Computed values

Q: What does PET-OMat-S (machine-learned potential) give for CaCu$_{2}$GaGe (I4mm)?
A: The average volume per atom is 18 Å3/atom.